Within OFR2, tetragonal Cu₅Pt₇ in P4mm is found to have a density of states within about 0.4 eV of the Fermi energy of 1.008 states/eV per atom.
the tetragonal Co₄Zn(110) surface in I4/m (11.8 Å slab) was studied in EV93, where its vacuum work function equals 3.76 eV.
the tetragonal Ag₂InZn(100) surface in I4/mmm (8.3 Å slab) was studied in r2SCAN meta-GGA, where its E_surf equals 0.83 J/m².
Within EAM (force field), the (100) surface of Ta3Mo8 in C2/m (11.3 Å film) is found to have an E_surf of 2.81 J/m².
Within r²SCAN+rVV10, Pb_{Ge} in stannite Cu₂GeS₄Zn (1-in-4 replacement) (remark: doubtful: it includes the strain energy of another functional's geometry) is found to have a substitution energy of 1.02 eV.
Within HSE06 hybrid DFT, neutral Teᵢ in rhombohedral Cd₆MgSe₆Te in R3m (42-atom supercell) is found to have a theoretical maximum bandgap in the neighbourhood of the Fermi energy of 1.259 eV and a theoretical ε(lowest unoccupied) − ε(highest occupied) of 1.259 eV.
W_{Ti} (site 1 of 2) in rhombohedral C₅MoTi₄ in R-3m (1-in-16 replacement) was studied in HSE06 hybrid DFT, where its density of states within about 0.4 eV of the Fermi energy equals 0.220 states/eV per atom.
Within MGGAC, orthorhombic AlAs₂B₃NP in Amm2 is found to have a directionally averaged hole effective mass (harmonic mean) of 0.281 m_0.